DFT results

| Formula | Space group | Theory | Bulk elastic modulus [GPa] |
|---|---|---|---|
| actinium nitride AcN2 | No. 15 | DFT (r2SCAN) | 102 |